Within MACE-MPA-0+D3(BJ) (machine-learned potential), a neutral Zn vacancy in ZnO (space group Immm) (under -1% of biaxial strain in the (110) plane, 32-atom cell, O-rich) is found to have a ΔEf of 0.14 eV.
TaNbN2(11-20) surface (space group P-6m2) (slab thickness = 8.9 Å) was studied in r2SCAN+SOC (remark: doubtful: it includes the strain energy of another functional's geometry), where its γ_surf equals 2.78 J m⁻².
Within SevenNet-0 (machine-learned potential), a 2D slab of BC8 (near configuration) is found to have an energy of the pair relative to the two isolated defects of 0.871 eV.
MnFePtCo(110) surface (space group P4mm) (slab thickness = 6.1 Å) was studied in MACE-MPA-0 (machine-learned potential), where its γ_surf equals 1.96 J m⁻².
A 2D slab of SnZnSe2 (space group R3m) (1 layer thick) was studied in PBE (remark: doubtful: it includes the strain energy of another functional's geometry), where its ΔEf equals -0.43 eV/atom.
Within PBEsol, PtNi2Al3(010) surface (space group Cmmm) (slab thickness = 18.5 Å) is found to have a work function of 4.82 eV.
GaAlNP(11-20) surface (space group R3m) (slab thickness = 7.0 Å) was studied in PBE+D4, where its electron affinity equals 4.13 eV.
Within HSE06@PBE, the (110) surface of In2Si2O7 (space group C2/m) (5.1 Å film) is found to have a calculated energy band gap of 4.13 eV.